Formula	Symmetry	Functional	Density of states within about 0.2 eV of the Fermi level [states/eV per atom]
Co₂KP₂	I4/mmm	r2SCAN	0.424